At the r2SCAN+SOC level, HfP$_2$Sb$_2$Zr$_3$ (space group P3m1) shows a density of states within about 0.4 eV of the Fermi energy of 0.284 states/eV per atom.
According to r²SCAN, a neutral In vacancy defect in CaCu$_2$In (space group Pmma) (32 atoms/cell) has a density of states within about 0.4 eV of the Fermi energy of 0.415 states/eV per atom.
According to r2SCAN+rVV10, thallium gallium selenide (TlGaSe$_2$) (space group I4/mcm) has a modulus of rigidity (Hill average) of 16.14 GPa, a Young's modulus E in the Hill approximation of 41.94 GPa, a C11 of 51.29 GPa, a C12 of 20.46 GPa, a C13 of 20.25 GPa and a C33 of 102.0 GPa.
At the HSE06 level, the (11-20) surface of Ir2CoZn (space group R3m) (6.7 Å film) shows a calculated E$_g$ of 0.00 eV.
According to PET-MAD-S 1.6 (machine-learned potential), a neutral Ru antisite on the Ir site (site 2 of 2) in Ir$_3$RuSc$_4$ (space group I4/mmm) (32 atoms per supercell, pure elements as reference) has a formation enthalpy of 0.95 eV.
According to AM05, Zr substituting for Ca in CaMgLa2 (space group P4/mmm) (1 in 8) (remark: doubtful: it includes the strain energy of another functional's geometry) has an energy of substitution of 0.82 eV.
According to r2SCAN+rVV10, an AsLaNiRhSn(100) slab (space group P4/nmm) (t$_{film}$ = 4.3 Å) has a work function φ of 4.00 eV.
At the HSE06+D3 level, an isolated sheet of BrPoRh (space group C2/m) (layer number N = 1) shows a cleaving energy of 0.28 J/m2.
At the r²SCAN level, a BPt$_2$Yb(11-20) slab (space group P6$_2$22) (t$_{film}$ = 8.9 Å) shows a surface energy σ of 1.73 J/m2.
At the PBEsol level, a Co$_3$Ni$_2$(0001) slab (space group R-3m) (t$_{film}$ = 10.0 Å) shows a surface energy σ of 2.25 J/m2.
At the LDA level, FeLaSi$_3$ (space group I4mm) shows a density of states within about 0.2 eV of the Fermi energy of 0.456 states/eV per atom.
At the HSE06 level, a MoTa$_3$W(010) slab (space group C2/m) (t$_{film}$ = 6.8 Å) shows a work function φ of 4.87 eV.